Computed values

gas-phase ligand exchange NbCp(CO)4 + Al(CH3)3 → Nb(CH3)(CO)4 + Al(CH3)2Cp | ωB97X-D3(BJ) | Nb-C distance (reacting bond in the first reactant): 2.38 Å | Nb-C Mayer bond order (reacting bond in the first reactant): 1.92 | Hirshfeld charge on the Nb in the first reactant: 0.33 e | Al-C distance (reacting bond in the second reactant): 1.96 Å | Al-C Mayer bond order (reacting bond in the second reactant): 1.05 | Hirshfeld charge on the Al in the second reactant: 0.59 e